a Ga vacancy with added H near the interface of Al2O3 on GaN(0001), 0.8 Å into the GaN from interface 1, the Ga face, (0001), of GaN against Al2O3 by DFT (r2SCAN) (remark: one site in one model; a metastable level in HSE06; a broken-symmetry spin state; the same calculation in HSE06 missed its lab check) -> defect transition level (0/-1) above E$_V$ of GaN 0.56 eV
O on N's site with added H near the interface of Si3N4 on the polar faces of GaN, 3.9 Å into the GaN from its (0001) gallium-face interface with Si$_3$N$_4$ (interface 1) by DFT (r2SCAN) (remark: one site in one model; the same calculation in HSE06 missed its lab check) -> defect transition level (+2/0) above E$_V$ of GaN 1.53 eV